titanium vanadium carbide Ti5VC6 [C2/m, #12] by r2SCAN -> formation enthalpy -0.91 eV/atom
CrLiGe2O6 [C2/c, #15] by r2SCAN+U -> formation enthalpy -2.10 eV/atom
In2SiO5 [Pnnm, #58] by PBE0 -> formation enthalpy -2.09 eV/atom
SrCs2P2O7 [C2/c, #15] by r2SCAN+rVV10 -> formation enthalpy -2.78 eV/atom